Calculated properties

compound  symmetry  case  method  remark  result
orthorhombic lithium zinc chloride (LiZnCl3)  Cmc2_1  2D sheet, 2L  r2SCAN+D3(BJ)  -  electron affinity χ 2.9 eV
rhombohedral PtPd3Cu3 intermetallic  R-3  -  DFT-PBEsol  without LO-TO splitting  highest phonon wavenumber at q = 0 (without LO–TO splitting) 246 cm^-1
orthorhombic yttrium boride (YB)  Cmcm  (100) facet, 7.0 Å thick film  HISS  -  computed energy band gap 0.0 eV
orthorhombic chromium indium selenide (CrIn2Se4)  Imma  neutral point defect In_Se (next to 2 Cr and 2 In), relative to the pure elements, supercell of 28 atoms  r2SCAN+rVV10  doubtful: it includes the strain energy of another functional's geometry  formation enthalpy 2.1 eV
monoclinic Zr5Te2S2  C2/m  -  SCAN+rVV10  -  N(E) within ~0.4 eV of E_F 0.598 states/eV per atom
IrPt2  P-3m1  (10-10) surface, 12.0 Å film  MS0  -  computed energy band gap 0.0 eV
TaCoNi  I4mm  -  DFT-PBEsol  -  formation enthalpy -0.2 eV atom⁻¹
tetragonal CaScTiPt2 intermetallic  I-4m2  (100) facet, 6.6 Å thick film  HISS  -  N(E) within ~0.2 eV of E_F 0.695 states/eV per atom
tetragonal CaRhGa3 intermetallic  I4mm  (100) facet, 12.6 Å thick film  DFT-HSE06  doubtful: the cell's symmetry or starting geometry may have kept it from a lower structure  work function 3.7 eV
VCo3  Pm-3m  -  HSEsol  -  N(E) within ~0.2 eV of E_F 0.306 states/eV per atom; average Fermi velocity 4.603 10⁵ m/s
orthorhombic ScZr5Rh6 intermetallic  Cmmm  (010) facet, 6.9 Å thick film  DFT-PBEsol  -  N(E) within ~0.2 eV of E_F 0.677 states/eV per atom
monoclinic calcium magnesium niobium nitride (CaMgNbN3)  C2  -  DFT-r2SCAN  -  hole effective mass (harmonic mean over directions) 0.617 mₑ
tetragonal La2PdZn4Ga3 intermetallic  P-4m2  -  BEEF-vdW  -  N(E) within ~0.4 eV of E_F 0.461 states/eV per atom
monoclinic SnGeSeTe  Pm  neutral point defect Te_Sn, 32 atoms per supercell  DFT-PBEsol  -  average outward movement of the atoms coordinating the defect site 0.052 Å; maximum atomic displacement in the host lattice 0.171 Å
WTi2Si2C5  R3m  N substituting for C (site 5 of 5), 20% N  DFT (LDA)  -  N(E) within ~0.4 eV of E_F 0.257 states/eV per atom
trigonal Ru4Co7Ni intermetallic  P3m1  point defect Cu_Ru (site 3 of 4), with 25% copper  DFT (LDA)  -  N(E) within ~0.4 eV of E_F 1.196 states/eV per atom; electron spin polarization in an energy window around E_F -20.96 %; M_tot per cell 10.5 μ_B; largest atomic spin magnetic moment 1.744 μ_B
monoclinic HfGeN2O  Cc  -  DFT-r2SCAN  doubtful  hole effective mass (harmonic mean over directions) 3.000 mₑ
tetragonal titanium monoaluminide (TiAl)  I4_1/amd  (001) facet, 13.1 Å thick film  DFT-r2SCAN  -  mean NN distance 2.717 Å; extent of the slab's atomic coordinates along the surface normal 10.92 Å; shortest interatomic distance 2.716 Å
tetragonal Ta3Ru2Al intermetallic  P4/mmm  (110) facet, 6.3 Å thick film  DFT-HSE06  -  work function 4.6 eV
YFe4Sn6  -  (001) film, about 9 Å thick (on the ordered crystal's own axes), with Pb for the outermost Sn  DFT (LDA)  -  work function 4.3 eV
monoclinic barium strontium tin telluride (BaSrSnTe3)  C2  -  DFT (LDA)  -  computed energy band gap 1.6 eV
rhombohedral yttrium platinum phosphide (Y2Pt6P)  R-3m  (0001) facet, 11.3 Å thick film  MACE-MPA-0 (machine-learned potential)  -  surface energy γ 0.9 J/m^2
orthorhombic La2Ir5Ni5 intermetallic  Pmmm  -  vdW-DF-C09  -  formation enthalpy -0.4 eV atom⁻¹
Pt13Ag3  Amm2  neutral Pt vacancy (site 6 of 7), 32-atom cell  DFT-HSE06  -  N(E) within ~0.4 eV of E_F 0.836 states/eV per atom
cubic Fe3Ir intermetallic  Fm-3m  -  DFT-r2SCAN  -  mean atomic volume 13 Å^3/atom
rhombohedral rubidium cadmium phosphide (Rb4CdP2)  R-3m  point defect Ge_P, 1 out of 8  DFT-r2SCAN  -  unit cell dimension a 5.986 Å; c-axis length 28.01 Å; d_avg (doped site to nearest atom) 2.533 Å; relative variation of the volume per atom 1.768 %
magnesium nickel silicide (MgNi2Si2)  -  (100) slab, thickness ≈ 11 Å, indices referred to the ordered cell, Cd substituted for the outermost Mg  DFT-HSE06  -  N(E) within ~0.2 eV of E_F 0.317 states/eV per atom
cubic La4Sn3 intermetallic  I-43d  neutral point defect v_Sn, 28-atom simulation cell, Sn-rich chemical potentials  PET-OMAD-S (machine-learned potential)  -  formation enthalpy 2.0 eV
YRhNiB2C  I-4m2  (100) surface, 5.4 Å film  TM  -  N(E) within ~0.2 eV of E_F 0.427 states/eV per atom
monoclinic Ga3Al3Sb2PAs3(010) slab  Cm  6.1 Å thick film  PBEsol+D3  -  electron affinity χ 4.8 eV
pyrite-type ruthenia  -  point defect P_O, 1 out of 32  DFT-r2SCAN  -  substitutional energy 2.7 eV
rhombohedral ordered AlAs0.4Sb0.6(11-20) slab  R3m  8.4 Å thick film  HISS  -  computed lowest direct band-gap energy E_dir 2.004 eV